Simulation summary

Calculations on the reaction CH₃OH* → CH₃* + OH* on Ir(211) precovered with 1.6 acac per nm² (1.82 nm² cell, acac: acetylacetonate) with optB88-vdW//rev-vdW-DF2 (remark: not checked against measurements; the layer has a lower arrangement that the search missed; the search may have missed a lower arrangement of the layer) yield an energy of reaction with all species adsorbed separately of -0.79 eV.
With r2SCAN+rVV10, we obtain for the etch step *NH2 + *NH → *N + NH3(g) (NH3 forming from NH2 and a neighbouring NH; once the site has reacted with 3 HCl) on bare cubic TaN(100), distorted (1.54 nm² cell) (remark: not checked against measurements; its electronic state is in doubt; other bonds change too; the ideal slab's distortion is peculiar to this cell; the initial surface may have a lower form; the reference surface relaxed to a lower form) a ΔE_r to the separated products at the best site found of 0.99 eV.
With optB88-vdW//rev-vdW-DF2, we obtain for the dissociation step *HfH(NH₂)Cl₂ → *HfHCl₂ + *NH₂ on the (100) facet of HfN terminated by both Hf and N (remark: this method puts whole depositions too far uphill) an energy of reaction with all species adsorbed separately of 1.20 eV.
With r2SCAN+rVV10//rev-vdW-DF2, we obtain for the reaction AlH(CH3)2* → Al(CH3)2* + H* on Al/Sc-terminated Al3Sc(111) precovered with 2.5 Me-amd per nm² (2.03 nm² cell, Me-amd: N,N'-dimethylacetamidinate) (remark: this method puts whole depositions too far uphill) an energy of reaction with all species adsorbed separately of -0.30 eV.
With RPBE//rev-vdW-DF2, we obtain for the reaction HI* → H* + I* on Rh(111) precovered with 2.5 Me-amd per nm² (1.57 nm² cell, Me-amd: N,N'-dimethylacetamidinate) (remark: not checked against measurements) an energy of reaction with all species adsorbed separately of -2.02 eV.
With optB88-vdW//rev-vdW-DF2, we obtain for CNH(ads) → NH(ads) + C(ads) on mixed-terminated (Si/Ti) Ti₅Si₃(0001) (remark: not checked against measurements; the program warned about an electronic state; an adsorbed atom has sunk below the surface) an energy of reaction with all species adsorbed separately of -3.38 eV.
Calculations on I transfer from adsorbed SiI₃CH₃ to the Si/Ti-terminated C54-TiSi₂(131) surface (unit cell with a < b < c) to give SiI₂CH₃* and I* with optB88-vdW//rev-vdW-DF2 (remark: not checked against measurements; an adsorbate has partly split) yield an energy of reaction with all species adsorbed separately of -1.24 eV.
Calculations on the reaction Al(CH3CH(CH2)CH3)2(dmap)* → Al(CH3CH(CH2)CH3)(dmap)* + CH3CH(CH2)CH3* on Al-terminated Ni2Al3(10-11) (dmap: 1-dimethylamino-2-propoxide) with rev-vdW-DF2 (remark: this method puts whole depositions too far uphill) yield an energy of reaction with all species adsorbed separately of -0.77 eV.
With r2SCAN+rVV10//rev-vdW-DF2, we obtain for the reaction Ti(N(CH3)2)3(Cp)* → Ti(N(CH3)2)2(Cp)* + N(CH3)2* on N/Ti-terminated TiN(100) (remark: this method puts whole depositions too far uphill) an energy of reaction with all species adsorbed separately of -1.25 eV.
Calculations on the etch step (*Ge)2GeF2 + Cl2(g) → (*Ge)GeClF2 + *GeCl (Cl2 breaking the Ge-Ge back bond; once the site has reacted with 1 F2) on Ge(111) terminated with one F per outermost Ge atom (1.25 nm² cell) with ωB97M-V//r2SCAN+rVV10 (remark: not checked against measurements; an adsorbed atom starts beneath the surface; other bonds change too) yield an energy of the product relative to the separated reactants of -1.54 eV.
With PBE0-D3(BJ) on r2SCAN+rVV10 geometries, we obtain for the reaction Zr-O + HBr → Zr-Br + H-O of one molecule with one Zr-O bond in amorphous Zr₂Al₂O₇ network (at one 2.15 Å bond picked for a low transition state, with the attacked Zr bonded to 7 O, and the leaving O to 2 Al and 1 Zr at angles of 103° and 129° to the bond) (remark: the same calculation in r2SCAN+rVV10 missed its lab check on reaction energies; a learned potential made the glass; other bonds change too; the search is unsure in glasses with a metal; the molecule splits at another bond first; the attacked bond doesn't fully break) an energy of reaction from the separated gas molecule and glass, negative when energetically favored of 0.15 eV.
Calculations on the reaction Si-O + NH3 → Si-NH2 + H-O of one molecule with one Si-O bond in a-SiO₂ with a low mass density (lowest found in a search over such bonds) with r2SCAN on r2SCAN+rVV10 geometries (remark: the same calculation in r2SCAN+rVV10 missed its lab check on reaction energies; the glass is a bond-switching model) yield an energy of reaction from the separated gas molecule and glass, negative when energetically favored of 0.01 eV.